DFT results

[PBE0-D3(BJ)//ωB97X-D3(BJ)] gas-phase dissociative ionization e⁻ + Ni(CO)2(NCMe) → Ni(CO)2⁺ + MeCN + 2 e⁻, NCMe: acetonitrile (remark: not checked against measurements; the double hybrid and the other functionals disagree): thermochemical reaction threshold ΔE(0 K) = 8.51 eV
[r²SCAN-D4//ωB97X-D3(BJ)] dissociative electron attachment to gas-phase AlBr₂ yielding AlBr⁻ + Br (remark: not checked against measurements): thermochemical reaction threshold ΔE(0 K) = 2.27 eV
[ωB97M-V//ωB97X-D3(BJ)] gas-phase dissociative electron attachment e⁻ + PMe2Ph → PMe2 + Ph⁻ (remark: not checked against measurements): thermochemical reaction threshold ΔE(0 K) = 2.49 eV
[ωB97M-V//ωB97X-D3(BJ)] gas-phase dissociative ionization e⁻ + AlMe(NH2)2 → AlMe(NH2)⁺ + NH2 + 2 e⁻ (remark: not checked against measurements): thermochemical reaction threshold ΔE(0 K) = 10.94 eV
[PBE0-D3(BJ)//ωB97X-D3(BJ)] the gas-phase dissociative electron attachment e⁻ + Sr(C5Me5) → Sr + C5Me5⁻ (remark: not checked against measurements): thermochemical reaction threshold ΔE(0 K) = 1.44 eV
[PBE0-D3(BJ)//ωB97X-D3(BJ)] process e⁻ + MgI(OH) → MgI⁻ + OH (DEA, gas phase) (remark: not checked against measurements): thermochemical reaction threshold ΔE(0 K) = 2.66 eV
[B2GP-PLYP-D3(BJ)//ωB97X-D3(BJ)] SiCl₃⁺ + OH⁻ channel in the electron-impact ion-pair dissociation of gas-phase SiCl₃(OH) (remark: not checked against measurements): thermochemical reaction threshold ΔE(0 K) = 11.56 eV
[r²SCAN-D4//ωB97X-D3(BJ)] the gas-phase dissociative electron attachment e⁻ + NbF2Cl3 → NbFCl3 + F⁻ (remark: not checked against measurements): thermochemical reaction threshold ΔE(0 K) = 1.71 eV
[PBE0-D3(BJ)//ωB97X-D3(BJ)] the gas-phase dissociative ionization e⁻ + BCl3(NH3) → BCl3⁺ + NH3 + 2 e⁻ (remark: not checked against measurements): thermochemical reaction threshold ΔE(0 K) = 12.27 eV
[r²SCAN-D4//ωB97X-D3(BJ)] dissociative electron attachment to gas-phase SnOI₂ yielding SnOI⁻ + I (remark: not checked against measurements): thermochemical reaction threshold ΔE(0 K) = -1.41 eV
[PBE0-D3(BJ)//ωB97X-D3(BJ)] dissociation of an isolated MnBr₃ molecule into MnBr₂ and Br⁻ upon capture of a free electron (remark: not checked against measurements): thermochemical reaction threshold ΔE(0 K) = -2.00 eV
[B2GP-PLYP-D3(BJ)//ωB97X-D3(BJ)] electron-impact fragmentation of SiCl(NH₂)₂ gas into the cation Si(NH₂)₂⁺ and the atomic anion Cl⁻ (remark: not checked against measurements): thermochemical reaction threshold ΔE(0 K) = 7.37 eV
[ωB97M-V//ωB97X-D3(BJ)] gas-phase dissociative electron attachment e⁻ + Ru(cod)(CO) → Ru(CO)⁻ + cod, cod: 1,5-cyclooctadiene (remark: not checked against measurements): thermochemical reaction threshold ΔE(0 K) = 1.57 eV
[ωB97M-V//ωB97X-D3(BJ)] gas-phase dissociative ionization e⁻ + MoO2Cl2(py) → MoO2Cl2 + pyridine⁺ + 2 e⁻, py: pyridine (remark: not checked against measurements): thermochemical reaction threshold ΔE(0 K) = 9.90 eV
[ωB97M-V//ωB97X-D3(BJ)] gas-phase ion-pair formation e⁻ + Zr(NMe2)(OH)3 → Zr(OH)3⁺ + NMe2⁻ + e⁻ (remark: not checked against measurements): thermochemical reaction threshold ΔE(0 K) = 9.50 eV
[r²SCAN-D4//ωB97X-D3(BJ)] Co(CO)₂⁺ + SiH₃⁻ channel in the electron-impact ion-pair dissociation of gas-phase Co(SiH₃)(CO)₂ (remark: not checked against measurements; a ground state's spin is unsure): thermochemical reaction threshold ΔE(0 K) = 7.86 eV
[B2GP-PLYP-D3(BJ)//ωB97X-D3(BJ)] gas-phase electron-impact dissociative ionization e + MgBr(OH) → MgBr⁺ + OH + 2e (remark: not checked against measurements): thermochemical reaction threshold ΔE(0 K) = 12.21 eV
[B2GP-PLYP-D3(BJ)//ωB97X-D3(BJ)] gas-phase dissociative ionization e⁻ + LaCl2(OiPr) → LaCl(OiPr)⁺ + Cl + 2 e⁻ (remark: not checked against measurements): thermochemical reaction threshold ΔE(0 K) = 10.48 eV
[ωB97M-V//ωB97X-D3(BJ)] the gas-phase dissociative electron attachment e⁻ + SnCl2Br2 → SnCl2Br + Br⁻ (remark: not checked against measurements): thermochemical reaction threshold ΔE(0 K) = -0.30 eV
[PBE0-D3(BJ)//ωB97X-D3(BJ)] gas-phase dissociative ionization e⁻ + AlMe3(NHMe2) → AlMe3⁺ + HNMe2 + 2 e⁻ (remark: not checked against measurements): thermochemical reaction threshold ΔE(0 K) = 9.91 eV
[PBE0-D3(BJ)//ωB97X-D3(BJ)] gas-phase dissociative electron attachment e⁻ + Zr(NMe2)(OH) → Zr(NMe2) + OH⁻ (remark: not checked against measurements; a ground state's spin is unsure): thermochemical reaction threshold ΔE(0 K) = 3.87 eV
[r²SCAN-D4//ωB97X-D3(BJ)] gas-phase dissociative ionization e⁻ + ZnEt2(NCMe) → ZnEt(NCMe) + C2H5⁺ + 2 e⁻, NCMe: acetonitrile (remark: not checked against measurements): thermochemical reaction threshold ΔE(0 K) = 10.77 eV
[CCSD(T)//ωB97X-D3(BJ)] gas-phase dissociative ionization e⁻ + InH2(OiPr) → InH(OiPr)⁺ + H + 2 e⁻ (remark: not checked against measurements): thermochemical reaction threshold ΔE(0 K) = 9.67 eV
[ωB97M-V//ωB97X-D3(BJ)] gas-phase ion-pair formation e⁻ + TeMeBr → TeBr⁻ + CH3⁺ + e⁻ (remark: not checked against measurements): thermochemical reaction threshold ΔE(0 K) = 9.59 eV
[r²SCAN-D4//ωB97X-D3(BJ)] gas-phase dissociative electron attachment e⁻ + ZrCl3(StBu) → ZrCl2(StBu)⁻ (rearranged) + Cl (remark: not checked against measurements; a ground state's spin is unsure): thermochemical reaction threshold ΔE(0 K) = 3.61 eV
[PBE0-D3(BJ)//ωB97X-D3(BJ)] gas-phase dissociative electron attachment e⁻ + IrCp(C4H6) → Ir(C4H6)⁻ + Cp, ligand: butadiene (remark: not checked against measurements): thermochemical reaction threshold ΔE(0 K) = 4.38 eV
[PBE0-D3(BJ)//ωB97X-D3(BJ)] gas-phase ion-pair formation e⁻ + Hf(NEtMe)2 → Hf(NEtMe)⁺ + NEtMe⁻ + e⁻ (remark: not checked against measurements): thermochemical reaction threshold ΔE(0 K) = 9.00 eV
[r²SCAN-D4//ωB97X-D3(BJ)] dissociative electron attachment to gas-phase SnF₂Br₂ yielding SnFBr₂⁻ + F (remark: not checked against measurements): thermochemical reaction threshold ΔE(0 K) = 0.56 eV
[PBE0-D3(BJ)//ωB97X-D3(BJ)] gas-phase ion-pair formation e⁻ + Mo(NtBu)2Br → Mo(NtBu)2⁺ + Br⁻ + e⁻ (remark: not checked against measurements): thermochemical reaction threshold ΔE(0 K) = 7.05 eV
[ωB97M-V//ωB97X-D3(BJ)] H⁻ + GaH₂·py channel in gas-phase DEA to the pyridine adduct GaH₃·py, py: pyridine (remark: not checked against measurements): thermochemical reaction threshold ΔE(0 K) = 2.70 eV
[r²SCAN-D4//ωB97X-D3(BJ)] gas-phase dissociative electron attachment e⁻ + HfCp(OH) → HfCp⁻ + OH (remark: not checked against measurements): thermochemical reaction threshold ΔE(0 K) = 5.17 eV
[CCSD(T)//ωB97X-D3(BJ)] the gas-phase dissociative electron attachment e⁻ + CHF2I → CF2I⁻ + H (remark: not checked against measurements): thermochemical reaction threshold ΔE(0 K) = 1.69 eV